| compound | case | functional | remark | mean optical permittivity |
|---|---|---|---|---|
| HfO2 in the tetragonal P42/nmc phase with 3.12% aluminum and 3.12% niobium substitution on the cation sublattice | stress-free, one quasi-random Hf30AlNbO64 cell | DFT (PBEsol) | not checked against measurements; the tetragonal cell is distorted, and is tetragonal only on average; the cell is held, and may deform if free | 5.08 |
| ZrO2:Te (6.25 cat%) in the monoclinic P21/c phase | stress-free, one quasi-random Zr30Te2O64 cell | DFT-LDA | not checked against measurements | 5.44 |
| polar orthorhombic Hf0.5Zr0.5O2 with Si substituting for 3.12% of the cations | stress-free, one quasi-random Zr16Hf15SiO64 cell | DFT-LDA | not checked against measurements | 5.30 |
| P42/nmc tetragonal ZrO2, Ag on 6.25% of cation sites, compensating O vacancies on 4.69% of O sites | stress-free, one quasi-random Zr30Ag2O61 cell | DFT (r2SCAN) | not checked against measurements; the tetragonal cell is distorted, and is tetragonal only on average | 4.99 |
| Zr-doped polar orthorhombic (Pca2_1) HfO2 with Zr on 25% of cation sites, the dopants filling adjacent cation planes normal to the polar phase's c axis in turn | stress-free, Hf24Zr8O64 cell | DFT (PBEsol) | not checked against measurements | 5.23 |
| O-deficient, Lu-doped monoclinic Hf0.5Zr0.5O2 (P21/c), 12.5% of cation sites holding Lu and 3.12% of O sites empty for charge neutrality | stress-free, one quasi-random Hf14Zr14Lu4O62 cell | hybrid DFT (HSE06) | not checked against measurements | 4.24 |
| O-deficient, Al-doped monoclinic Hf0.5Zr0.5O2 (P21/c), 6.25% of cation sites holding Al and 1.56% of O sites empty for charge neutrality | stress-free, one quasi-random Hf15Zr15Al2O63 cell | DFT (r2SCAN) | not checked against measurements | 4.58 |
| Pca21-phase HfO2 doped with 6.25% Gd and 6.25% Sc (cation-site basis) and containing 3.12% compensating O vacancies (O-site basis) | stress-free, one quasi-random Hf28Gd2Sc2O62 cell | r2SCAN+rVV10 | not checked against measurements | 4.65 |